DFT results

Within r2SCAN+U, K4UNb3O12 (Im-3m) is found to have a nearest neighbours (Nb–O) of 1.95 Å, a nearest neighbours (U–O) of 2.12 Å and a nearest neighbours (K–O) of 2.88 Å.